DFT results

crystal	space group	system	method	remark	result
rhombohedral CuPtSr2	R3m	using the Sr2NiCu cell parameters	SCAN+rVV10	-	electronic DOS in a window of about ±0.2 eV centered on the Fermi energy 0.719 states/eV per atom; mean carrier speed at the Fermi energy 4.260 10⁵ m/s
TaTi2S5Se	P3m1	-	rVV10	-	electronic DOS in a window of about ±0.2 eV centered on the Fermi energy 0.536 states/eV per atom; Hill-averaged shear modulus G_H 23.41 GPa; E_VRH 60.35 GPa; c11 154.6 GPa; c12 52.34 GPa; c13 13.50 GPa
tetragonal MnSiZn	I4/mmm	-	r2SCAN	-	electronic DOS in a window of about ±0.2 eV centered on the Fermi energy 0.485 states/eV per atom; spin polarization near the Fermi level -46.90 %; largest local spin magnetic moment μ_spin 0.867 μB
In2PtAg	P4/mmm	-	r2SCAN	-	electronic DOS in a window of about ±0.2 eV centered on the Fermi energy 0.276 states/eV per atom; Drude plasma energy ħω_p averaged over directions 7.244 eV; intraband plasma frequency ω_p (E ∥ ab) 7.173 eV; intraband plasma energy for polarisation parallel to the c axis 7.383 eV; ρ × λ (directional average) 11.58 10⁻¹⁶ Ω m²; in-plane ρλ product 11.65 10⁻¹⁶ Ω m²
tetragonal AgTa2	P4/nmm	using the Ta2Pd cell parameters	PBEsol	-	electronic DOS in a window of about ±0.2 eV centered on the Fermi energy 0.620 states/eV per atom
cubic HfIn3N4	Pm-3m	(110) plane strained biaxially by +0.8%	r2SCAN	-	electronic DOS in a window of about ±0.2 eV centered on the Fermi energy 0.265 states/eV per atom; strain energy E_s 1.386 meV per atom; average in-plane stress (σ_xx + σ_yy)/2 (tensile > 0) 2.195 GPa
VFe2Ni	P4/mmm	at 2.5 GPa	r2SCAN	doubtful	electronic DOS in a window of about ±0.2 eV centered on the Fermi energy 0.520 states/eV per atom; mean carrier speed at the Fermi energy 3.558 10⁵ m/s; spin polarization near the Fermi level -88.33 %; largest local spin magnetic moment μ_spin 2.411 μB
rhombohedral RuSi2Zr	R-3m	using the ZrCoSi2 cell parameters	MS2	-	electronic DOS in a window of about ±0.2 eV centered on the Fermi energy 0.420 states/eV per atom; mean carrier speed at the Fermi energy 4.265 10⁵ m/s
orthorhombic AlGaLaY	Amm2	-	PBEsol	-	electronic DOS in a window of about ±0.2 eV centered on the Fermi energy 0.899 states/eV per atom; mean carrier speed at the Fermi energy 2.299 10⁵ m/s; Hill-averaged shear modulus G_H 27.71 GPa; E_VRH 71.45 GPa; Drude plasma energy ħω_p averaged over directions 2.385 eV; ρ × λ (directional average) 24.87 10⁻¹⁶ Ω m²
cubic Mn4ScTi	F-43m	-	r2SCAN	doubtful	electronic DOS in a window of about ±0.2 eV centered on the Fermi energy 1.025 states/eV per atom; spin polarization near the Fermi level -58.04 %; largest local spin magnetic moment μ_spin 3.518 μB
tetragonal MgPbV	P4/nmm	at 4 GPa	HSE06	-	electronic DOS in a window of about ±0.2 eV centered on the Fermi energy 0.460 states/eV per atom
trigonal N3RuZr2	P-3m1	using the Zr2NbN3 cell parameters	WC	-	electronic DOS in a window of about ±0.2 eV centered on the Fermi energy 0.379 states/eV per atom